Calculated properties

We ran rev-vdW-DF2 on YPdAs [Pnma] (remark: doubtful: it includes the strain energy of another functional's geometry) and found that its formation energy is -1.19 eV/atom.
When TlAuBr4 [C2/m] is calculated with LDA, the electron band mass is 0.65 m0.
When a (10-10)-oriented Zr6GeSb2 surface [P-62m] (slab thickness = 6.5 Å) is calculated with r2SCAN+SOC (remark: doubtful: it includes the strain energy of another functional's geometry), the γ_surf is 1.57 J/m^2.
When neutral La_i in Ir3La8Te4Se [R-3m] (simulation box of 32 atoms) is calculated with HSE06, the DOS within ~0.4 eV of E_F is 0.553 states/eV per atom.
When Nb2ScB6 [P-31m] is calculated with OFR2, the DOS within ~0.4 eV of E_F is 0.231 states/eV per atom.
When Sr4ZnCdGe4O2S12 [P-4] is calculated with PBEsol, the mean atomic volume is 23.0 Å³ per atom.
We ran LDA on a slab cut parallel to the (0001) plane of Rh2Sc3 (thickness ~11 Å, Zr replacing the outermost Sc atoms) and found that its DOS within ~0.2 eV of E_F is 0.803 states/eV per atom.
We ran r2SCAN on neutral P_Ga (site 1 of 4) in Ga8NP7 [R3] (vs. pure elements, 32 atoms/cell) and found that its formation energy is 1.69 eV.
We ran LDA on a (1 0 0)-oriented CuFrO surface [Cmcm] (slab thickness = 15.2 Å) and found that its electron affinity is 2.13 eV.
We ran HSE06+D3 on a sheet of W2S3Se [Pc] (1 layer) (remark: doubtful) and found that its electron affinity is 3.35 eV.
We ran rMS-RPBEl on Ra_K in CuAgK2Te2 [P-6m2] (1 in every 8 substituted) (remark: doubtful: it includes the strain energy of another functional's geometry) and found that its substitution energy E_sub is -0.07 eV.
We ran HSE06 on Ni substituting for Fe in ScFe4Al8 [I4/mmm] (1 in 8) and found that its DOS within ~0.4 eV of E_F is 0.314 states/eV per atom, its spin polarization P close to the Fermi level is -21.26 %, its total magnetization of the cell is 15.01 μB and its maximum site-projected spin moment is 2.520 μB.
When BeMg3Ge4P8 [C2] is calculated with r2SCAN, the onset energy of strong light absorption (abs. coeff. 10/μm) is 2.421 eV, the optical reflectivity at a wavelength of 589 nm is 32.23 %, the index of refraction at 589 nm is 3.618, the extinction coefficient k at 589 nm is 0.165, the index of refraction at 193 nm is 1.757 and the extinction coefficient k at 193 nm is 2.504.
We ran PBEsol on Rb substituting for Cs (14-fold site) in Cs3PtH5 [P4/mbm] (1 in 12) and found that its substitution energy E_sub is 0.18 eV.
When La2MgO4 [Cmce] is calculated with r2SCAN, the mean atomic volume is 13.7 Å³ per atom.
When a sheet of HfSnS4 is calculated with r2SCAN, the electron affinity is 5.65 eV.